Heusler MnCo2Si (space group Fm-3m), -1.2% (001) biaxial strain by PBEsol+SOC => net magnetization 1.25 μB/atom; vs experimental value: unstrained MnCo2Si (Fm-3m): saturation moment per atom 1.24 μB (bulk)
NpN2 (space group Fm-3m) by HSE => net magnetization 0.33 μB/atom
LaCrO4 (space group I41/a), ferromagnetic (001) planes stacked antiferromagnetically by vdW-DF-cx (remark: doubtful: it includes the strain energy of another functional's geometry) => energy relative to the FM-initialized state 21.30 meV per Cr atom
SrOsF6 (space group R-3), in the BaOsF6 lattice by r2SCAN-L => calculated Eg 0.35 eV
monoclinic InSe (space group C2/m) by r2SCAN+D3(BJ) => minimum nearest-neighbour distance for In 2.676 Å
TiAu2 (space group I4/mmm), -1.5% (110) biaxial strain by r²SCAN => net magnetization 0.16 μB/atom
PdCd (space group Pm-3m) by HSE => calculated Eg 0.00 eV
Cs2PdS2 (space group Cmc21), -3.6% (100) biaxial strain by HSE => calculated smallest direct gap 2.487 eV, mean in-plane stress σ∥ (positive = tensile) -2.739 GPa